DFT results

compound & symmetry & case & functional & remark & result \\
\hline
BaInBi & P3m1 & - & AK13 & doubtful & ε$_{∞}$ (isotropic average) 19.40; mean long-wavelength refractive index 4.405 \\
Sr$_{2}$Pb$_{4}$Te$_{5}$S & C2/m & - & GGA-PBEsol & doubtful & ε$_{∞}$ (isotropic average) 15.81; mean long-wavelength refractive index 3.976 \\
Ba2SrSiO5 & I4/mcm & - & GGA-PBEsol & - & ε$_{∞}$ (isotropic average) 3.800; mean long-wavelength refractive index 1.949; birefringence (n$_{e}$ − n$_{o}$) -0.033 \\
Sr$_{2}$HgF$_{6}$ & Immm & - & r2SCAN+D3(BJ)-ATM & - & ε$_{∞}$ (isotropic average) 2.492; mean long-wavelength refractive index 1.579 \\
K$_{2}$TeBr$_{4}$I$_{2}$ & I4/mmm & - & GGA-PBEsol & - & ε$_{∞}$ (isotropic average) 4.869; mean long-wavelength refractive index 2.207 \\
Li$_{2}$ZnBrCl$_{3}$ & Cm & - & SG4 & - & ε$_{∞}$ (isotropic average) 2.771; mean long-wavelength refractive index 1.665 \\
Ba3SrMg2P4 & Cm & - & r²SCAN & - & ε$_{∞}$ (isotropic average) 7.335; mean long-wavelength refractive index 2.708 \\
Ba$_{2}$SrCaTa$_{2}$O$_{9}$ & P$\bar{3}$m1 & - & r²SCAN & - & ε$_{∞}$ (isotropic average) 4.140; mean long-wavelength refractive index 2.035; birefringence (n$_{e}$ − n$_{o}$) -0.028 \\
Mg$_{3}$ZnCl$_{8}$ & C2 & - & r²SCAN & doubtful: it relaxed to a cell whose proportions differ from the given one's by over 8% & ε$_{∞}$ (isotropic average) 2.427; mean long-wavelength refractive index 1.558 \\
LiYTe$_{2}$ & I4$_{1}$/amd & - & r2SCAN+D3(BJ)-ATM & doubtful & ε$_{∞}$ (isotropic average) 7.820; mean long-wavelength refractive index 2.796 \\
Be3ZnTe4 & P-43m & - & GGA-PBEsol & - & ε$_{∞}$ (isotropic average) 7.904; mean long-wavelength refractive index 2.811; birefringence (n$_{e}$ − n$_{o}$) 0.000 \\
Ga$_{2}$Al$_{2}$BP$_{5}$ & R3m & (10$\bar{1}$0) biaxial strain, ε = +1% & GGA-PBEsol & doubtful & ε$_{∞}$ (isotropic average) 9.823; mean long-wavelength refractive index 3.134 \\
Be$_{2}$TeSe & Cmmm & - & LDA & - & ε$_{∞}$ (isotropic average) 6.591; mean long-wavelength refractive index 2.567 \\
TaBiV$_{2}$O$_{10}$ & Amm2 & - & GGA-PBEsol & doubtful & ε$_{∞}$ (isotropic average) 6.490; mean long-wavelength refractive index 2.548 \\
NaICl$_{2}$ & C2/c & - & r²SCAN & - & ε$_{∞}$ (isotropic average) 3.318; mean long-wavelength refractive index 1.821 \\
K$_{2}$PbHgCl$_{6}$ & R3 & - & r²SCAN & - & ε$_{∞}$ (isotropic average) 3.505; mean long-wavelength refractive index 1.872 \\